Computed values

orthorhombic MnPd$_2$Au$_3$Ni$_6$ in #25
functional: DFT (PBEsol)
cell volume per atom: 13.1 Å³/atom

rhombohedral K$_2$BeGeCl$_6$ in #146
functional: r2SCAN meta-GGA
C$_{44}$: 4.43 GPa
Voigt-Reuss-Hill Poisson ratio ν$_{VRH}$: 0.353
isotropic aggregate V$_P$: 2.574 km s⁻¹
polycrystalline transverse sound velocity: 1.226 km s⁻¹
Debye characteristic temperature from elastic data: 131.7 K

tetragonal Sr$_5$MgIn$_4$ in #123
functional: r2SCAN meta-GGA
electronic DOS in a window of about ±0.2 eV centered on the Fermi energy: 0.520 states/eV per atom

AuZn in P213, neutral Au vacancy, 32-atom cell
functional: HSE06 hybrid DFT
electronic DOS in a window of about ±0.4 eV centered on the Fermi energy: 0.248 states/eV per atom

monoclinic cobalt monosilicide in #14
functional: DFT-LDA
remark: doubtful: it includes the strain energy of another functional's geometry
ΔE$_f$: -0.72 eV atom⁻¹
measured: CoSi (FeSi type, P213): formation enthalpy = -24 kcal/mol

Mg3Cd2ZnS6 in P3m1, neutral H interstitial, 48-atom cell
functional: GAM
remark: doubtful: the moment doesn't fit the electron count, so bands are partly filled on this k-mesh
net magnetic moment of the simulation cell (spin only): 0.778 μ_B
highest spin moment of any atom: 0.144 μ_B

α-PbO2-type stannic oxide in #60, As$_\text{O}$, substitution level 1/16
functional: DFT (PBEsol)
substitution energy E$_{sub}$: 6.12 eV

rhombohedral CoCuSn$_6$ in #148, (10-10) surface plane, 7.0 Å thick film
functional: r2SCAN meta-GGA
workfunction: 4.21 eV

CdZn2Te3 in Imm2, (010) surface, 19.7 Å film
functional: HISS
calculated minimum direct band gap: 2.450 eV

MgMoN2 in P63/mmc, Ca substituting for Mo, 1 in 8
functional: DFT (PBEsol)
remark: doubtful: the moment doesn't fit the electron count, so bands are partly filled on this k-mesh
net magnetic moment of the simulation cell (spin only): 1.867 μ_B
highest spin moment of any atom: 0.252 μ_B

tetragonal Ca$_2$SeTe in #123, V$_\text{Ca}^{0}$ (next to 2 Se and 4 Te), cell size N$_{atoms}$ = 32
functional: r2SCAN meta-GGA
mean radial shift ⟨Δr⟩ of the defect's first neighbours (negative if inward): 0.014 Å
largest host-atom relaxation distance: 0.167 Å

CdAs2 in Pna21
functional: r2SCAN meta-GGA
ΔE$_f$: -0.15 eV atom⁻¹
measured: CdAs2 (I4122): formation enthalpy = -18 kJ/mol

Ba2Ir3O9 in I23, B substituting for O (site 2 of 2), 1 in 18
functional: r2SCAN meta-GGA
electronic DOS in a window of about ±0.4 eV centered on the Fermi energy: 0.518 states/eV per atom

monoclinic potassium dichromate(VI) in #15, V$_\text{O}^{0}$ (site 4 of 4), cell size N$_{atoms}$ = 44
functional: HSE06 hybrid DFT
mean radial shift ⟨Δr⟩ of the defect's first neighbours (negative if inward): 0.283 Å
largest host-atom relaxation distance: 0.334 Å

V2Fe3Pt3 in Pmmm, neutral V-on-Fe antisite (site 1 of 3), 32-atom cell, from the pure elements
functional: PET-OMat-S (machine-learned potential)
formation energy: 0.26 eV

trigonal BaMnS$_2$O$_8$ in #150, O$_\text{i}^{0}$, cell size N$_{atoms}$ = 36
functional: HSE06 hybrid DFT
calculated maximum bandgap in the neighbourhood of the Fermi energy: 6.210 eV
calculated energy of the lowest unoccupied state relative to the highest occupied state: 6.210 eV
net magnetic moment of the simulation cell (spin only): 15 μ_B
highest spin moment of any atom: 4.424 μ_B

tetragonal SrZn$_{11}$ in #141, Ga$_\text{Zn}$ (site 3 of 3), substitution level 1/22
functional: vdW-DF2
remark: doubtful: it includes the strain energy of another functional's geometry
substitution energy E$_{sub}$: 0.34 eV

Tl2Pb2Se3 in C2/m
functional: HSE06 hybrid DFT
lattice constant a: 14.56 Å
cell length b: 4.366 Å
c: 7.192 Å
ρ$_{calc}$: 7.724 g/cm3
mean nearest-neighbour distance: 2.899 Å
cell angle beta (conventional cell): 94.30 deg

InAl2B3N6 in Cm, neutral B interstitial, 36-atom cell
functional: SCAN
net magnetic moment of the simulation cell (spin only): 1 μ_B
highest spin moment of any atom: 0.258 μ_B

Fe2AgAl3 in P4/mmm, (110) surface, 8.1 Å film
functional: DFT (PBEsol)
mean nearest-neighbour distance: 2.507 Å
separation of the film's two opposite outermost atomic planes: 6.264 Å
shortest interatomic distance: 2.438 Å

AsP in P21/m, Si substituting for As, 1 in 16
functional: HSE06+D3(BJ)
remark: doubtful: it includes the strain energy of another functional's geometry
substitution energy E$_{sub}$: 0.35 eV

Zr4TiN5 in I4/m, (110) surface, 15.1 Å film
functional: MACE-MPA-0 (machine-learned potential)
γ$_{surf}$: 2.07 J/m^2

triclinic PtTeSe$_4$ in #2, isolated sheet, layer count 1
functional: TM
ionisation energy: 5.25 eV

monoclinic ZrTi$_3$V$_2$Si$_6$ in #6, N$_\text{i}^{0}$, relative to the pure elements, supercell of 24 atoms
functional: SCAN+rVV10
remark: doubtful: it includes the strain energy of another functional's geometry
formation energy: -1.18 eV

rhombohedral Ca$_4$Ag$_3$Bi in #166
functional: r2SCAN meta-GGA
electronic DOS in a window of about ±0.4 eV centered on the Fermi energy: 0.515 states/eV per atom

rock salt lead polonide, (001) surface plane, 13.1 Å thick film
functional: HSE06 hybrid DFT
ionisation energy: 4.72 eV

monoclinic Rb$_4$NiO$_4$ in #12
functional: r2SCAN meta-GGA
cell volume per atom: 19.9 Å³/atom

monoclinic Au$_6$Cu$_2$Ga in #12, Au$_\text{Ga}^{0}$, relative to the pure elements, supercell of 36 atoms
functional: PET-MAD-S 1.6 (machine-learned potential)
formation energy: 0.41 eV

orthorhombic NbMoSSe$_3$ in #25, Se$_\text{S}^{0}$, cell size N$_{atoms}$ = 24
functional: DFT-LDA
electronic DOS in a window of about ±0.4 eV centered on the Fermi energy: 0.520 states/eV per atom

tetragonal Ni$_4$AgAl$_5$ in #123
functional: r2SCAN meta-GGA
lattice constant a: 2.881 Å
c: 15.19 Å

monoclinic AgAs$_2$ in #14, Au$_\text{Ag}$, substitution level 1/8
functional: r2SCAN-L
remark: doubtful: it includes the strain energy of another functional's geometry
substitution energy E$_{sub}$: 0.08 eV

monoclinic Pd$_3$AuZn in #15
functional: SevenNet-0 (machine-learned potential)
ΔE$_f$: -0.29 eV atom⁻¹